According to DFT (LDA), tetragonal MgSn3O4 (space group P4mm) has a calculated Eg (direct) of 1.759 eV. At the evGW@r²SCAN level, orthorhombic SnPbGe4Si10 (space group Amm2) (+0.75% biaxial strain in the (010) plane) shows a calculated Eg (direct) of 0.884 eV. At the BLYP level, rhombohedral MgScAlHfO6 (space group R3) shows a calculated Eg (direct) of 4.628 eV. According to N12-SX, monoclinic C10H2Cl2O2S2 (space group P21/c) has a calculated Eg (direct) of 1.525 eV.